Calculated properties

harmonic transition-state theory on r2SCAN+rVV10//rev-vdW-DF2 predicts that the reaction AlH(CH3)2* → AlH(CH3)* + CH3* on Al-terminated θ-CuAl2(001) precovered with 3.8 (Cp) per nm² (surface cell area 1.83 nm²) (remark: the same calculation in rev-vdW-DF2 missed its lab check on clean surfaces' barriers; the surface itself rearranges; an adsorbed state may be short-lived; the barrier may be far too high, as the path may not begin at the reactant's lowest pose; the saddle has no imaginary mode on a rigid slab; the layer rearranges into a higher form than its reference, and a lower one may exist; the search may have missed a lower arrangement of the layer) has a log10(kf/s⁻¹) at 200 °C of -3.5, a log10(kf/s⁻¹) at 300 °C of -1.1, a log10(kf/s⁻¹) at 400 °C of 0.6 and a log10(k_rev/s⁻¹) at 300 °C, per site at unit coverages of 7.2.